Simulation summary

[rev-vdW-DF2] single Hf vacancy in a freestanding 1T-HfSe₂ monolayer (remark: depends on the cell's size; not checked against measurements): ΔH_f for q = 0 with hcp Hf as the reservoir = 5.88 eV, formation energy at q = 0 under hafnium-rich conditions = 5.88 eV, formation energy at q = 0 under selenium-rich conditions = 2.06 eV
[r2SCAN with semicore states] amorphous InGaZnO_x (In/Ga/Zn molar ratio 5/1/3), O atom (bonded to 4 In at 2.14 to 2.45 Å), defect-free, quenched sample 4 (remark: such values missed their lab check; a learned potential made the glass; the sign means little, as η is near 1): ¹⁷O quadrupole coupling constant (C_Q) = 2.44 MHz
[r2SCAN+rVV10] ferroelectric HfO₂ (space group Pca2_1) with yttrium on 12.5% of the cation sites filling contiguous a-normal cation layers in succession and compensated by vacancies on 3.12% of the oxygen sites, stress-free, Hf28Y4O62 cell, lowest unconstrained path found for polarization reversal in 32 formula units: volume per cation site at the transition state = 34.01 Å³, calculated band gap E_g (at the transition state) = 4.5 eV
[rev-vdW-DF2] reaction Ru(C2H5)Cp(CO)2(g) + 16 H2O(g) → Ru(s) + 9 CO2(g) + 21 H2(g) (remark: this method missed its lab check, putting depositions too far uphill): reaction energy (electronic) = 6.65 eV, Gibbs free energy of reaction at 200 °C and 1 bar partial pressure of each gas = -3.50 eV, Gibbs free energy of reaction at 300 °C and 1 bar partial pressure of each gas = -4.85 eV, Gibbs free energy of reaction at 400 °C and 1 bar partial pressure of each gas = -6.25 eV
[optB88-vdW//rev-vdW-DF2] an adlayer of C2H5 on Al-terminated Al3Ti(110), 1.4 nm² cell (remark: not checked against measurements; the surface itself rearranges; may be far too high, as forms that rebuild the surface were set aside): mean energy of formation per adsorbate from CH₄(g) and H₂(g) at 8.6 per nm² = 1.51 eV
[r2SCAN+rVV10] polar o-HfO₂ (100) (bulk Pmn2_1, free-standing slab, 5 cation layers), indexed on a 3.4 × 5.1 × 3.8 Å cell, bare (remark: the same calculation in HSE06 missed its lab check; the k-mesh can miss a band edge): ionization energy from the bulk VBM averaged over both surfaces = 5.63 eV
[r2SCAN ΔSCF] a-InGaZnO₄ (cooling rate 3 K/ps), metal with a share of the trapped electrons at an O vacancy (charge 0) (remark: not checked against measurements; a learned potential made the glass; some sites may ionize in a larger cell; some sites include a lasting rearrangement of the glass): Zn 2p XPS binding-energy shift from the element's average in the defect-free film (mean over 11 Zn-occupied sites) = -0.06 eV, Zn 2p BE shift vs. the defect-free film's Zn mean (lowest of 11 Zn sites) = -0.43 eV, Zn 2p BE shift vs. the defect-free film's Zn mean (highest of 11 sites occupied by Zn) = 0.25 eV, 1-standard-deviation spread of the Zn 2p XPS chemical shift over the 11 sites at which that atom is zinc = 0.25 eV
[rev-vdW-DF2] surface reaction cyclo[CH₂CH₂CH₂CH₂CH₂CH₂CHCH](ads) → cyclo[CH₂CH₂CH₂CHCH₂CH₂CHCH](ads) + H(ads) on Rh(111) (remark: not checked against measurements): reaction energy for separately adsorbed reactants and products = 0.22 eV